[r2SCAN meta-GGA] Ag2In3 [No. 164]: mass per unit volume = 8.13 g/cc, energy above the lowest-energy combination of other phases = 60 meV per atom, E_coh per atom = 2.59 eV atom⁻¹, total DOS at the Fermi energy = 0.33 per eV per atom
[r2SCAN meta-GGA] ScNiB2 [No. 62]: mass per unit volume = 5.05 g/cc, energy above the lowest-energy combination of other phases = 34 meV per atom, E_coh per atom = 5.96 eV atom⁻¹, total DOS at the Fermi energy = 0.35 per eV per atom
[r2SCAN+rVV10] Ca2Sn2O5Cl2 [I4/mmm]: mass per unit volume = 4.28 g/cc, energy above the lowest-energy combination of other phases = 80 meV per atom, E_coh per atom = 4.93 eV atom⁻¹
[r2SCAN meta-GGA] Y2W3Si4 [No. 62]: mass per unit volume = 9.30 g/cc, energy above the lowest-energy combination of other phases = -37 meV per atom, E_coh per atom = 6.19 eV atom⁻¹, total DOS at the Fermi energy = 0.31 per eV per atom
[r2SCAN+U] Co7SnB16O32 [No. 5]: mass per unit volume = 4.38 g/cc, energy above the lowest-energy combination of other phases = 88 meV per atom
[rev-vdW-DF2] ZrNbTe4 [C2/m]: mass per unit volume = 6.90 g/cc, energy above the lowest-energy combination of other phases = 42 meV per atom, total DOS at the Fermi energy = 0.59 per eV per atom
[r2SCAN meta-GGA] Hf4GaN2 [No. 63]: mass per unit volume = 12.89 g/cc, energy above the lowest-energy combination of other phases = 51 meV per atom, E_coh per atom = 6.71 eV atom⁻¹, total DOS at the Fermi energy = 0.31 per eV per atom
[r2SCAN meta-GGA] ScZr2Sb [No. 82]: mass per unit volume = 6.22 g/cc, energy above the lowest-energy combination of other phases = 22 meV per atom, E_coh per atom = 5.08 eV atom⁻¹, total DOS at the Fermi energy = 0.85 per eV per atom